crystal  system  theory  remark  ⁷¹Ga quadrupolar coupling constant C_Q [MHz]  EFG asymmetry parameter η
a-InGaZnO4 model prepared by cooling at 270 K/ps  Ga atom (neighbours O at 1.85, 1.85, 1.90 and 1.90 Å; nearest metal Zn at 2.87 Å; 2.46 Å from the defect) at interstitial H (charge +1; as a hydroxyl; nearest metals Zn at 2.3 Å, Zn at 2.4 Å, Ga at 2.5 Å, Ga at 2.8 Å and In at 3.2 Å)  LAK on r²SCAN geometries  such values missed their lab check; a learned potential made the glass; the sign means little, as η is near 1  -6.9  1